AlB2-type TiB2 (P6/mmm, #191) (+2.4% equibiaxial strain in (10-10), other strain components zero) was studied in HSEsol, where its lowest zone-center optical phonon frequency (negative if imaginary) equals 497.6 cm^-1.